compound	space group	case	observed	method	remark	result
Si<sub>2</sub>Te	Cmcm, orthorhombic	-	-	r2SCAN+U+rVV10	-	formation energy per atom 0.00 eV/atom
AlSb<sub>2</sub>Se<sub>2</sub>Br<sub>4</sub>	P-1, triclinic	-	-	r2SCAN+rVV10	-	theoretical electronic band gap 1.18 eV
Ni<sub>9</sub>TaSb<sub>2</sub>	Pmmn, orthorhombic	-	-	r2SCAN	-	bulk modulus K 204 GPa
Mg<sub>5</sub>Pr	P6/mmm, hexagonal	interstitial arsenic	-	r2SCAN	with the framework broken	binding energy of a single interstitial As atom 1.57 eV
PtFe<sub>8</sub>	I4/mmm, tetragonal	(101) face	-	r2SCAN	-	electron work function 4.06 eV
Al<sub>3</sub>Cu<sub>2</sub>Ba	P6/mmm, hexagonal	(10-10) face	-	the study of adsorption in HSE06 (starting from r2SCAN+rVV10's structures)	-	ΔE_H* (HSE06) -0.52 eV
LiCu2O2	Pnma	(001) surface	-	RPBE	relaxed again to a volume 9% larger than its try's	energy of hydrogen adsorption with the revised Perdew–Burke–Ernzerhof (RPBE) functional 0.10 eV; CH<sub>3</sub> adsorption energy (RPBE) 1.45 eV; ΔE_H* − ΔE_CH<sub>3</sub>* from RPBE -1.35 eV
VTa<sub>9</sub>O<sub>25</sub>	I-4, tetragonal	-	-	r2SCAN	-	formation energy per atom -3.05 eV/atom
GaV<sub>8</sub>C<sub>4</sub>	C2/m, monoclinic	-	-	r2SCAN	-	bulk modulus K 216 GPa
HgMg<sub>2</sub>Te<sub>3</sub>	Cc, monoclinic	-	-	r2SCAN	-	theoretical smallest direct band-gap energy E<sub>g</sub>,dir 1.69 eV
MoS<sub>2</sub>	P6<sub>3</sub>/mmc, hexagonal	niobium substituting for molybdenum	-	a hydrogen-like model (on r2SCAN+rVV10's band mass)	a hydrogen-like estimate	acceptor ionization energy ΔE<sub>A</sub> from the valence band edge 0.09 eV; ionisation energy of the defect's deepest level with respect to the closer band edge 0.09 eV
Y<sub>2</sub>SiO<sub>7</sub>C	P-1, triclinic	-	density 4.47 g/cm³ (iimoriite-(Y), measured specific gravity, natural mineral)	r2SCAN	-	mass per unit volume 4.36 g/cm3; energy relative to the most stable decomposition products -25 meV atom⁻¹; cohesive energy 6.79 eV/atom